| Compound | Symmetry | Method | Net moment [μB/atom] |
|---|---|---|---|
| Fe6O7F5 | P1 | r²SCAN+U | 0.06 |